Calculated properties

We ran anisotropic Eliashberg theory in r²SCAN on In4O (P-3m1) (spin-orbit: if heavy) and found that its anisotropic Eliashberg Tc with the r2SCAN functional (incl. SOC correction, if any) is 3.8 K.
We ran anisotropic Eliashberg theory in r²SCAN on Fe4RuSi5 (Pmma) (spin-orbit: if heavy) and found that its anisotropic Eliashberg Tc with the r2SCAN functional (incl. SOC correction, if any) is 0.0 K.
When V₂NbSi (P4₂/mmc) (spin-orbit: if heavy) is calculated with anisotropic Eliashberg theory in r²SCAN, the anisotropic Eliashberg Tc with the r2SCAN functional (incl. SOC correction, if any) is 17.3 K.
We ran anisotropic Eliashberg theory in r²SCAN on TiZr₂Sc₅N₈ (I4/mmm) (spin-orbit: if heavy) and found that its anisotropic Eliashberg Tc with the r2SCAN functional (incl. SOC correction, if any) is 1.5 K.
When ZnTc₁₆Zr₄Sc₃ (P3m1) (spin-orbit: if heavy) is calculated with anisotropic Eliashberg theory in r²SCAN, the anisotropic Eliashberg Tc with the r2SCAN functional (incl. SOC correction, if any) is 18.0 K.
We ran anisotropic Eliashberg theory in r²SCAN on Y₃ON (C2/m) (spin-orbit: if heavy) and found that its anisotropic Eliashberg Tc with the r2SCAN functional (incl. SOC correction, if any) is 0.4 K.
We ran anisotropic Eliashberg theory in r²SCAN on Mg₄B₄O (P3̄m1) (spin-orbit: if heavy) and found that its anisotropic Eliashberg Tc with the r2SCAN functional (incl. SOC correction, if any) is 38.6 K.
We ran anisotropic Eliashberg theory in r²SCAN on Ni₂Y₃B₂N₃ (I4/mmm) (spin-orbit: if heavy) and found that its anisotropic Eliashberg Tc with the r2SCAN functional (incl. SOC correction, if any) is 1.6 K.
When MgPdAs (F-43m) (spin-orbit: if heavy) is calculated with anisotropic Eliashberg theory in r²SCAN, the anisotropic Eliashberg Tc with the r2SCAN functional (incl. SOC correction, if any) is 3.1 K.
When perovskite NiLiH₃ (spin-orbit: if heavy) is calculated with anisotropic Eliashberg theory in r²SCAN, the anisotropic Eliashberg Tc with the r2SCAN functional (incl. SOC correction, if any) is 0.0 K.
We ran anisotropic Eliashberg theory in r²SCAN on Y4Cu2Cd3 (P2/m) and found that its anisotropic Eliashberg Tc with the r2SCAN functional (incl. SOC correction, if any) is 1.0 K.
When Ga2Al3 (R-3m) (spin-orbit: if heavy) is calculated with anisotropic Eliashberg theory in r²SCAN, the anisotropic Eliashberg Tc with the r2SCAN functional (incl. SOC correction, if any) is 2.8 K.
We ran anisotropic Eliashberg theory in r²SCAN on NbZrC (P4/nmm) (spin-orbit: if heavy) and found that its anisotropic Eliashberg Tc with the r2SCAN functional (incl. SOC correction, if any) is 11.1 K.
We ran anisotropic Eliashberg theory in r²SCAN on ScZrMo2C4 (P-3m1) (spin-orbit: if heavy) and found that its anisotropic Eliashberg Tc with the r2SCAN functional (incl. SOC correction, if any) is 16.6 K.
We ran anisotropic Eliashberg theory in r²SCAN on ZrY₃O (Pm3̄m) and found that its anisotropic Eliashberg Tc with the r2SCAN functional (incl. SOC correction, if any) is 0.9 K.
When Al₃B₈ (Fmmm) (spin-orbit: if heavy) is calculated with anisotropic Eliashberg theory in r²SCAN, the anisotropic Eliashberg Tc with the r2SCAN functional (incl. SOC correction, if any) is 4.6 K.
When ZnCa₄Si₇ (P6̄m2) (spin-orbit: if heavy) is calculated with anisotropic Eliashberg theory in r²SCAN, the anisotropic Eliashberg Tc with the r2SCAN functional (incl. SOC correction, if any) is 13.2 K.
We ran anisotropic Eliashberg theory in r²SCAN on ZnV₂ (Fmmm) (spin-orbit: if heavy) and found that its anisotropic Eliashberg Tc with the r2SCAN functional (incl. SOC correction, if any) is 2.2 K.
We ran anisotropic Eliashberg theory in r²SCAN on Ti₄CP₃ (P3̄m1) (spin-orbit: if heavy) and found that its anisotropic Eliashberg Tc with the r2SCAN functional (incl. SOC correction, if any) is 0.0 K.
When Zr3Zn (P4/nmm) (spin-orbit: if heavy) is calculated with anisotropic Eliashberg theory in r²SCAN, the anisotropic Eliashberg Tc with the r2SCAN functional (incl. SOC correction, if any) is 4.6 K.
We ran anisotropic Eliashberg theory in r²SCAN on Ga₅Ni₃Ge (P3m1) (spin-orbit: if heavy) and found that its anisotropic Eliashberg Tc with the r2SCAN functional (incl. SOC correction, if any) is 0.4 K.
We ran anisotropic Eliashberg theory in r²SCAN on Sc3SiS2 (Immm) and found that its anisotropic Eliashberg Tc with the r2SCAN functional (incl. SOC correction, if any) is 0.0 K.
We ran anisotropic Eliashberg theory in r²SCAN on Tc₂MoSi (P4/mmm) (spin-orbit: if heavy) and found that its anisotropic Eliashberg Tc with the r2SCAN functional (incl. SOC correction, if any) is 1.5 K.
We ran anisotropic Eliashberg theory in r²SCAN on TiAl7 (P4/nmm) (spin-orbit: if heavy) and found that its anisotropic Eliashberg Tc with the r2SCAN functional (incl. SOC correction, if any) is 0.2 K.